## La3Pt2Cu in #62
r2SCAN+rVV10 results
remark: the magnetic order is undecided
total magnetic moment per atom: 0.04 μB per atom

## MgSnN2 in #141
HSE results
total magnetic moment per atom: 0.00 μB per atom

## Hf3SnO8 in #3
HSE results
total magnetic moment per atom: 0.00 μB per atom

## Y2Co2Al in #71
GGA-PBEsol results
total magnetic moment per atom: 0.00 μB per atom

## Mg12Zn11GeSe24 in Pm
HSEsol results
total magnetic moment per atom: 0.00 μB per atom

## Ba5(PO4)3F in #176
r2SCAN+rVV10 results
total magnetic moment per atom: 0.00 μB per atom

## PdZnIn in #63
r²SCAN results
total magnetic moment per atom: 0.00 μB per atom

## GdTe in #225
r²SCAN results
total magnetic moment per atom: 0.00 μB per atom